DFT results

[PBE0-D3(BJ)] gaseous SiHCl3: Si–Cl distance = 2.03 Å, Si–H distance = 1.47 Å